DFT results

[ωB97M-V/SMD//B3LYP-D4] the aqueous cleavage of the Si-O bond of SiF3-OSi(OH)3 (a cluster model of SiO2) by water, 2 further explicit waters, in pure water, associative path (remark: this method missed its lab check): electronic energy of the reactant complex relative to the separated reactants = -47.9 kJ/mol, electronic energy of the first transition state relative to the separated reactants (Si-O forms) = -47.6 kJ/mol, electronic energy of the first intermediate relative to the separated reactants (adduct) = -62.4 kJ/mol, electronic energy of the second transition state relative to the separated reactants (H transfer) = -42.4 kJ/mol, electronic energy of the second intermediate relative to the separated reactants (adduct) = -54.3 kJ/mol, electronic energy of the third transition state relative to the separated reactants (H transfer) = -33.3 kJ/mol
[DD-PBE0 on HSE06 geometries] o-HfO2 (Pca2_1, no. 29), vacancy-Sr pair (Vac_O–Sr_Hf), charge +1, spin 1/2, on the O site with 3 Hf at a mean 2.10 Å, about C1 symmetry, nucleus: Hf with 7 O at 2.05 to 2.26 Å, 2.08 Å from the atom with the most spin (remark: this charge is never the stable one; the electron may be partly the host's own; the isotropic part lacks core polarization): isotropic ¹⁷⁷Hf hyperfine coupling a = -21.2 MHz, axial ¹⁷⁷Hf hyperfine coupling b (A∥ = a + 2b) = -0.63 MHz